A Fe substitutional on Ge (FeGe) in zinc blende GeSi (ordered configuration, -1 charge state, spin moment 1 μB, carrier scattering excluded, defect density 1e20 cm⁻³) was studied in HSE06 (partly with r2SCAN force constants) + T-matrix and Boltzmann transport (remark: the same calculation in r2SCAN missed its lab check on dopants that give free carriers; leaves out scattering by the defect's spin or reorientation; rough, as its electronic state depends on the k-points; the real, disordered material conducts heat much less well), where its lattice thermal conductivity at 300 K (with only the defect's mass change) equals 122 W/(m K) and its lattice thermal conductivity at 300 K (with only the defect's force-constant change) equals 30.0 W/(m K).

A Na substitutional on Hf (NaHf) in monoclinic HfO₂ (No. 14) (q = -3, defect density 1×10²⁰ cm⁻³, without phonon-carrier scattering, orientational average) was studied in PBEsol (partly with r2SCAN force constants) + T-matrix and Boltzmann transport (remark: the same calculation in r2SCAN missed its lab check on dopants that give free carriers; the host's anharmonic force constants fit less well than usual), where its lattice thermal conductivity at 300 K (with only the defect's mass change) equals 12.3 W/(m K).

A Ga substitutional on Zr (GaZr) in monoclinic ZrO₂ (No. 14) (charge state -1, free-carrier scattering neglected, directionally averaged) was studied in PBEsol (partly with r2SCAN force constants) + T-matrix and Boltzmann transport (remark: the same calculation in r2SCAN missed its lab check on dopants that give free carriers; the defect's scattering is probably a little low; the host's anharmonic force constants fit less well than usual), where its lattice thermal conductivity at 300 K (1e17 defects/cm³) equals 10.7 W/(m K), its lattice thermal conductivity at 300 K (1e18 defects/cm³) equals 10.7 W/(m K), its lattice thermal conductivity at 300 K (1e19 defects/cm³) equals 10.5 W/(m K), its lattice thermal conductivity at 300 K (1e20 defects/cm³) equals 9.26 W/(m K) and its lattice thermal conductivity at 300 K (1e21 defects/cm³) equals 5.66 W/(m K).

A W substitutional on Al (WAl) in sapphire (Al₂O₃) (q = +3, defect density 1×10²⁰ cm⁻³, without phonon-carrier scattering, orientational average) was studied in r2SCAN + T-matrix and Boltzmann transport (remark: this method missed its lab check on dopants that give free carriers; the defect's scattering is probably a little low), where its lattice thermal conductivity at 300 K (free paths limited by boundaries to 20 nm) equals 9.83 W/(m K), its lattice thermal conductivity at 300 K (free paths limited by boundaries to 100 nm) equals 14.2 W/(m K) and its lattice thermal conductivity at 300 K (free paths limited by boundaries to 1000 nm) equals 19.3 W/(m K).

Within PBEsol (partly with r2SCAN force constants) + T-matrix and Boltzmann transport, a substitutional S impurity (SGe) in alpha-Ge (defect charge +1, spin moment 1 μB, 1×10²⁰ defects per cm³, phonon-electron scattering not included) (remark: the same calculation in r2SCAN missed its lab check on dopants that give free carriers; leaves out scattering by the defect's spin or reorientation; from a small supercell, whose images affect the defect strongly; the host's gap nearly or wholly closes in this functional; sensitive to a small gap between the defect's levels) is found to have a lattice thermal conductivity at 300 K (free paths limited by boundaries to 20 nm) of 6.05 W/(m K), a lattice thermal conductivity at 300 K (free paths limited by boundaries to 100 nm) of 11.3 W/(m K) and a lattice thermal conductivity at 300 K (free paths limited by boundaries to 1000 nm) of 18.7 W/(m K).

Within PBEsol (partly with r2SCAN force constants) + T-matrix and Boltzmann transport, Si on In's site in ZnInGaO4 (R3m) (ordered model, charge +1, no free-carrier scattering, 1e20 defects/cm³, averaged over directions) (remark: the same calculation in r2SCAN missed its lab check on dopants that give free carriers; the real, disordered material conducts heat much less well) is found to have a lattice thermal conductivity at 300 K (with only the defect's mass change) of 21.7 W/(m K).

A Si substitutional on As (SiAs) in zinc blende AlAs (charge state -1, free-carrier scattering neglected) was studied in HSE06 (partly with r2SCAN force constants) + T-matrix and Boltzmann transport (remark: the same calculation in r2SCAN missed its lab check on dopants that give free carriers; the defect's scattering is probably a little low), where its lattice thermal conductivity at 300 K (1e17 defects/cm³) equals 100 W/(m K), its lattice thermal conductivity at 300 K (1e18 defects/cm³) equals 99.3 W/(m K), its lattice thermal conductivity at 300 K (1e19 defects/cm³) equals 92.9 W/(m K), its lattice thermal conductivity at 300 K (1e20 defects/cm³) equals 64.8 W/(m K) and its lattice thermal conductivity at 300 K (1e21 defects/cm³) equals 26.8 W/(m K).

Within r2SCAN + T-matrix and Boltzmann transport, a Zn substitutional on Si (ZnSi) in 3C-SiC (No. 216) (q = -2, n_def = 1 × 10²⁰ cm⁻³, no scattering by free carriers) (remark: this method missed its lab check on dopants that give free carriers; may not be converged in the phonon mesh) is found to have a lattice thermal conductivity at 300 K (with only the defect's mass change) of 288 W/(m K).

Within r2SCAN + T-matrix and Boltzmann transport, a Se substitutional on N (SeN) in wurtzite GaN (charge state +1, free-carrier scattering neglected, directionally averaged) (remark: this method missed its lab check on dopants that give free carriers; the defect's scattering is probably a little low) is found to have a lattice thermal conductivity at 300 K (1e17 defects/cm³) of 240 W/(m K), a lattice thermal conductivity at 300 K (1e18 defects/cm³) of 236 W/(m K), a lattice thermal conductivity at 300 K (1e19 defects/cm³) of 207 W/(m K), a lattice thermal conductivity at 300 K (1e20 defects/cm³) of 123 W/(m K) and a lattice thermal conductivity at 300 K (1e21 defects/cm³) of 47.0 W/(m K).

Within PBEsol (partly with r2SCAN force constants) + T-matrix and Boltzmann transport, a Sb substitutional on Ga (SbGa) in zinc blende GaP (No. 216) (q = +2, n_def = 1 × 10²⁰ cm⁻³, no scattering by free carriers) (remark: the same calculation in r2SCAN missed its lab check on dopants that give free carriers; the defect's scattering is probably a little low) is found to have a lattice thermal conductivity at 300 K (free paths limited by boundaries to 20 nm) of 6.65 W/(m K), a lattice thermal conductivity at 300 K (free paths limited by boundaries to 100 nm) of 15.2 W/(m K) and a lattice thermal conductivity at 300 K (free paths limited by boundaries to 1000 nm) of 32.4 W/(m K).

Interstitial Li in zinc-blende GaAs (F-43m) (charge +1, no free-carrier scattering, 1e20 defects/cm³) was studied in PBEsol (partly with r2SCAN force constants) + T-matrix and Boltzmann transport (remark: the same calculation in r2SCAN missed its lab check on dopants that give free carriers; the defect's scattering is probably a little low), where its lattice thermal conductivity at 300 K (with only the defect's force-constant change, as if it had no mass) equals 30.9 W/(m K).

Within r2SCAN + T-matrix and Boltzmann transport, a Te substitutional on P (TeP) in zinc blende InP (No. 216) (q = +1, n_def = 1 × 10²⁰ cm⁻³, no scattering by free carriers) (remark: this method missed its lab check on dopants that give free carriers) is found to have a lattice thermal conductivity at 300 K (with only the defect's mass change) of 32.2 W/(m K).